Crystal  Space group  Case  Functional  Remark  Np↑ − Np↓ in the atom's PAW sphere [electrons]
monoclinic zirconia  #14  fluorine–gallium defect pair (FO–GaZr), charge -1, spin 1/2, on the O site with 3 Zr at a mean 2.09 Å, about C1 symmetry, nucleus: O with 1 Ga at 2.04 Å and 3 Zr at 2.13 to 2.25 Å, 2.04 Å from the atom with the most spin  DFT-HSE06  this charge is never the stable one  0.017
gallium nitride  -  cadmium–tin defect pair (CdGa–SnGa), charge +1, spin 1/2, about Cs symmetry, nucleus: N with 3 Ga at 1.95 Å and 1 Cd at 2.25 Å, with the most spin  DFT-HSE06  -  0.386